DFT results

We ran r²SCAN+U on Ba2PtTiO6 (2 1 0) (space group Fm-3m) and found that its surface energy σ is 1.32 J/m^2. We ran r²SCAN with independent particles and HSE06's gap on Be4Si11H21 (space group P-1) and found that its Abbe number is 10.9 and its high-frequency dielectric constant ε_∞ in the independent-particle approximation is 3.87. We ran HSE06+D3 on β-As2Te3 (space group R-3m) and found that its ion-clamped dielectric constant is 34.49, its wavenumber of the lowest optical phonon at the Γ point is 47 cm⁻¹ and its frequency of the highest optical mode at the Γ point (LO–TO splitting included) is 226 cm⁻¹. When Ho5Si3C (space group P63/mcm) is calculated with r2SCAN, the median-to-maximum ratio of the plasma frequencies along the three principal axes is 0.41, the flat-surface solar absorptance is 52 %, the visible light transmittance of a film 10 nm thick is 28 %, the quasi-static Q_LSPR (−ε_1/ε_2) at 633 nm is 0.00, the R(633 nm) is 41 % and the absolute reflectance anisotropy between polarizations at 633 nm is 7 points. When Cs5GeSbAs2 (space group Pnma) is calculated with HSE06, the volume per atom is 43.9 A^3/atom. We ran r2SCAN on MnFeNi6 (space group Fm-3m) and found that its net spin moment is 1.36 μ_B/atom. When Ti3V2O9 (space group C2/c) is calculated with r²SCAN+U, quasi-harmonic to first order, the average linear thermal expansion coefficient at room temperature (r2SCAN+U) is 6.6 ppm/°C, the average linear CTE (300–1000 K, r2SCAN+U) is 8.1 ppm/°C, the average Grüneisen parameter at room temperature (r2SCAN+U) is 1.43 and the r2SCAN+U thermal pressure coefficient at room temperature is 4.24 MPa/K. We ran r2SCAN on Ca2BiTaO6 (space group P21) and found that its density is 6.96 g/cm³, its signed distance to the hull of all other phases (positive above) is 19 meV atom⁻¹ and its cohesive energy E_c is 5.95 eV/atom.